Calculated properties

We ran DLPNO-CCSD(T)/CBS//B3LYP-D4 plus ωB97M-V/SMD solvation on the aqueous-phase water attack that cleaves the Si-O bond of a low-k carbon-doped oxide model (the Si(CH3)(OH)2-OSiH3 cluster) (cluster-continuum, 1 added explicit waters, pure H2O, direct pathway without adduct intermediate) (remark: this method missed its lab check) and found that its Gibbs free energy of the reactant complex relative to the separated reactants at 25 °C is 15.3 kJ/mol, its transition-state free energy relative to infinitely separated reactants at 25 °C (new Si–O bond forms as old Si–O bond breaks, with 2 H transfers) is 137.3 kJ/mol and its Gibbs free energy of the product complex relative to the separated reactants at 25 °C is 33.8 kJ/mol.
When Ti(OiPr)4 adsorbed on bare rutile TiO2(110) (non-dissociative adsorption, θ = 0.65 nm⁻²) is calculated with HSE06-D3//r2SCAN+rVV10 (remark: not checked against measurements; depends on the slab's thickness; at best metastable, as a reacted form is lower in r2SCAN+rVV10), the adsorption energy (negative if bound) is -2.86 eV.
We ran HISS on one H trapped in an O vacancy in amorphous SnO2 (mean value over the sites) (remark: a learned potential made the glass; not checked against measurements) and found that its insertion energy per H into the vacancy from H2 gas, empty charge state 0, filled charge state +1, EF = CBM (negative means favourable) is -0.46 eV and its insertion energy per H into the vacancy from H2 gas, empty charge state +2, filled charge state +1, EF = CBM (negative means favourable) is -0.30 eV.
We ran ωB97X-D3(BJ) on the initial complex of HfH(CH3O)3 with AlH3 on the gas-phase ligand-exchange pathway to HfH2(CH3O)2 + AlH2(CH3O) (in the singlet electronic state) and found that its Al–O distance (bond formed in the reaction) is 3.79 Å and its MBO of the Al–O bond that forms in the reaction is 0.00.
When the recoil ejection of HfF from the surface of rearranged form of amorphous HfO2 with F, then modified (added HF: 1.7 per nm²) (HfF kicked as a whole normal to and out of the surface, 4 Hf-F and 1 Hf-O bonds to the surface, Hf lying 1.84 Å below the top atom, 1.19 nm² lateral cell, 0 K) is calculated with r2SCAN (remark: a learned potential made the glass), the mean Bader charge ⟨q_O⟩ of its bonding partners before the recoil is -1.28 e.
We ran DD-PBE0 on HSE06 geometries on a defect pair of B incorporated on the Al sublattice and Y incorporated on the Al sublattice (BAl–YAl) in wurtzite AlN (charge -1, spin 1/2, about Cs symmetry, nucleus: B with 3 N at 1.52 to 1.59 Å and 2 Al at 2.38 to 2.39 Å, part of the defect and with the most spin) and found that its isotropic ¹¹B hyperfine coupling constant is 81.7 MHz, its ¹¹B anisotropic hyperfine constant b (A∥ = a + 2b) is 30.9 MHz, its ¹¹B quadrupolar coupling constant CQ is -0.39 MHz and its spin density integrated over the atom's Voronoi cell is 0.430 electrons.
We ran rev-vdW-DF2 on the band of the rock of CH3 bonded to Si (the higher in wavenumber of 2 such; 2 modes per cell) at the reacting site after the step O-H* + SiMe3(NEt2) → O-SiMe2(NEt2)* + CH4 on hydroxylated α-cristobalite SiO2(101) (single silanols, 4.9 OH/nm²) (supercell cross-section 1.6 nm²) (remark: such values missed their lab check in r2SCAN+rVV10; the product may have lower forms) and found that its intensity-weighted ⟨ν̃_harm⟩ is 822 1/cm.
We ran rev-vdW-DF2 on r2SCAN+rVV10 geometries on Nb single atom on defective free-standing 1H-MoSe2 monolayer with a four-atom vacancy (1 Mo + 3 neighbouring Se) cut from the upper side (remark: not checked against measurements; leaving the opening costs more) and found that its crossing barrier from the upper face to the lower face, with the landed adatom as initial state is 0.06 eV and its penetration barrier from below, relative to the landing site is 0.29 eV.
We ran HISS on O_i near the SiO2/4H-SiC(1-100) interface (1.8 Å into 4H-SiC from interface 2, configuration with 1 C + 1 Si neighbours in the +2 state and 3 Si neighbours in the -2 state) (remark: one site in one model; shallow levels aren't counted; includes a wider rearrangement of the stack; the defect moves or rebonds away from this site) and found that its charge state stable throughout the bandgap of 4H-SiC is 0.00 e.
When the first intermediate (INT1) of the NH2O⁻-induced Si-Si bond cleavage in Si(SiH3)3-SiH3 (silicon cluster model) in water (3 further explicit waters, etchant at 1 mol/L, associative path; at this point: adduct) is calculated with ωB97M-V/SMD//B3LYP-D4, the Si-Si Wiberg bond order (bond to the leaving group) is 0.95, the IAO partial charge of the central Si is 0.17 e, the leaving Si atom charge (IAO) is 0.35 e and the Wiberg bond order (WBO) of the new silicon–oxygen bond is 0.33.
We ran HSE06 on Al on Ti's site in tetragonal SrTiO3 (I4/mcm) (net spin 2 μB at charge +1 and 1 μB at charge 0) (remark: one charge is never the lowest (negative U); depends on the cell's size; may include a distortion of the host itself; such values missed their lab check) and found that its ħΩ (charge +1, +1/0 configuration coordinate) is 27 meV, its lattice relaxation energy in charge state 0, starting from the relaxed structure of charge state +1 is 1.31 eV, its Huang–Rhys factor in charge state 0, starting from the geometry of charge state +1 is 35, its ħΩ (charge 0, +1/0 configuration coordinate) is 32 meV and its emission FWHM at 0 K for electron capture in charge state +1 is 0.52 eV.
We ran r2SCAN + a Boltzmann size-effect model on the W-Pt compound WPt2 (#71) (monocrystalline with (101) top facet, current flow along [010], zero surface specularity) (remark: not checked against measurements; its bulk resistivity comes from a calculation that missed its lab check) and found that its resistivity of a 5 nm wide square wire at 295 K is 46.6 μΩ-cm, its resistivity of a 10 nm wide square wire at 295 K is 33.3 μΩ-cm and its resistivity of a 20 nm wide square wire at 295 K is 26.7 μΩ-cm.
We ran DD-r2SCAN on a defect pair of a Zn substitutional and interstitial Co (Zn_Si–Co_i) in diamond cubic Si (#227) (ground-state configuration in each charge state) (remark: the spin is unsure) and found that its lowest eigenvalue of the elastic dipole tensor in charge state +1, with the Fermi level at the VBM (positive for lattice expansion) is -0.6 eV, its P2 (principal elastic dipole components ordered P1 ≤ P2 ≤ P3, positive = expansive), q = +1, EF = E_VBM is -0.6 eV and its largest principal elastic dipole component, q = +1, Fermi level referenced to and set at the VBM (positive sign for lattice dilation) is 9.6 eV.
When an ordered monolayer of the amine C4H11N (R-NH2 → RNH2*, R = butyl) on unmodified RuO2 (110) surface (2.55 molecules/nm², 1 per cell) is calculated with r2SCAN+rVV10 on rev-vdW-DF2 geometries (remark: this kind of calculation missed its lab check; r2SCAN+rVV10's magnetism here may be an artefact; such changes were mostly too negative; without spin, though the layer may be magnetic), the overlayer-induced change in work function ΔW is -1.81 eV.
When the aqueous cleavage of the Si-N bond of Si(OH)3-NHSiH3 (a cluster model of silicon nitride) by water (2 further explicit waters, in pure water, associative path) is calculated with LC-ωPBE-D3(BJ)/SMD//B3LYP-D4 (remark: this method missed its lab check), the Gibbs free energy of the reactant complex relative to the separated reactants at 25 °C is 18.5 kJ/mol, the free energy of TS1 with respect to the isolated reactants at 25 °C (Si–O formation with 2 H transfers) is 88.6 kJ/mol, the ΔGIM relative to the sum of the isolated reactants (adduct intermediate, T = 25 °C) is 27.4 kJ/mol, the G_rel(TS2) at 25 °C (Si–N bond rupture, isolated reactants = 0) is 33.8 kJ/mol and the Gibbs free energy of the product complex relative to the separated reactants at 25 °C is -14.4 kJ/mol.
When the 72 Ga atoms in glassy Ga2O3 (quenched sample no. 5, free of defects) is calculated with r2SCAN (remark: such values missed their lab check; a learned potential made the glass), the mean absolute ⁷¹Ga NQCC (C_Q) over all Ga nuclei is 16.8 MHz, the mean absolute ⁷¹Ga quadrupolar coupling constant C_Q over the 39 sites coordinated by 4 O atoms is 18.5 MHz, the mean absolute ⁷¹Ga quadrupolar coupling constant C_Q over the 28 sites coordinated by 5 O atoms is 15.3 MHz and the mean absolute ⁷¹Ga quadrupolar coupling constant C_Q over the 5 sites coordinated by 6 O atoms is 12.2 MHz.